tetragonal Cd4BeTe5 (I-4, No. 82) | r²SCAN | computed largest spacing between adjacent energy levels near the Fermi level: 1.570 eV | computed HOMO-LUMO energy gap ΔEHL: 1.570 eV
monoclinic OsLiCl6 (C2/m, No. 12), neutral H interstitial, supercell of 32 atoms | LDA (remark: doubtful) | total magnetization of the cell: 0.075 μ_B | largest atomic spin magnetic moment: 1.451 μ_B
famatinite-type Cu3AsSe4, Be incorporated on the Cu sublattice (site 1 of 2), 1 out of 12 | TM (remark: doubtful: it includes the strain energy of another functional's geometry) | substitutional energy: -0.79 eV
SbTeCl, neutral Sb vacancy in a sheet, 36-site supercell, all Δμ = 0 relative to the elemental phases | r²SCAN | defect formation energy: 1.76 eV
tetragonal ordered Sn0.25Si0.75 (P-4m2, No. 115), As incorporated on the Sn sublattice (site 2 of 2), 1 out of 6 | HSE06 | computed largest spacing between adjacent energy levels near the Fermi level: 0.668 eV | computed HOMO-LUMO energy gap ΔEHL: 0.000 eV
tetragonal HgSn2S3 (I4/mmm, No. 139) | PBEsol | enthalpy of formation: -0.34 eV/atom
rock-salt YSe (Fm-3m), (001) surface, 5.7 Å film | PBEsol | N(E) within ~0.2 eV of EF: 0.403 states/eV per atom
(11-20) rhombohedral AgAuPt2Sc4 surface (R-3m, No. 166), film thickness 7.0 Å | LDA | vacuum work function: 3.38 eV
CaCr2O6 (C2/m) | PET-OMat-S (machine-learned potential) | cell volume per atom: 15.2 Å³/atom
tetragonal GaZn2AgO4 (I-42m, No. 121) | SevenNet-0 (machine-learned potential) | C44: 39.06 GPa | Voigt-Reuss-Hill Poisson ratio ν_VRH: 0.389 | longitudinal sound speed in the polycrystalline material: 5.154 km s⁻¹ | polycrystalline shear wave velocity: 2.199 km s⁻¹ | θD from the mean sound velocity: 313.0 K
LiYF4 (I41/a), (001) surface, 10.7 Å film | HISS | computed bandgap: 10.04 eV [measured: bulk LiYF4 (scheelite, I41/a): band gap 10.0 eV]
α-RbN3 | GW (G0W0@r2SCAN) | computed largest spacing between adjacent energy levels near the Fermi level: 7.072 eV | computed HOMO-LUMO energy gap ΔEHL: 7.072 eV
AlSBr (C2/m), Cd substituting for Al, 1 in 12 | rVV10 | total magnetization of the cell: 0.995 μ_B | largest atomic spin magnetic moment: 0.295 μ_B
rhombohedral AlRu2BiO6 (R3, No. 146) | r²SCAN | lattice parameter a: 5.218 angstrom | unit-cell parameter c: 14.43 angstrom
monoclinic La4Mg4N4S3O (Cm, No. 8) | r²SCAN | average electron effective mass: 0.45 m₀
(110) tetragonal NiMoTi4 surface (P4/mmm, No. 123), film thickness 6.6 Å | PBEsol | vacuum work function: 4.41 eV
cubic Rh7Mo (Fm-3m, No. 225), neutral Mo vacancy, supercell of 32 atoms | r²SCAN | N(E) within ~0.4 eV of EF: 1.075 states/eV per atom
orthorhombic InMn5Ti3 (Imm2, No. 44) | PBEsol | average distance from Mn to its 12 nearest neighbors: 2.641 angstrom
TiTaMnIr, (110) film, about 9 Å thick, with Pt for the outermost Ir | HSE06 | N(E) within ~0.2 eV of EF: 0.405 states/eV per atom
WC-type NbN (P-6m2, No. 187), Mo incorporated on the Nb sublattice, 1 out of 18 | LDA | N(E) within ~0.4 eV of EF: 0.112 states/eV per atom
Mg3ZrIr4 (Im-3m), neutral Zr vacancy, 32-atom cell, from the pure elements | PET-MAD-S 1.6 (machine-learned potential) | defect formation energy: 5.67 eV
monoclinic Bi4Ca4O8I3Br (Cm, No. 8) | PBEsol | average electron effective mass: 0.61 m₀
tetragonal AuPt6W (P4/mmm, No. 123) | r2SCAN+SOC | N(E) within ~0.4 eV of EF: 0.687 states/eV per atom
rhombohedral Ag3PO4 (R3c, No. 161) | r2SCAN0 | computed largest spacing between adjacent energy levels near the Fermi level: 3.070 eV | computed HOMO-LUMO energy gap ΔEHL: 3.070 eV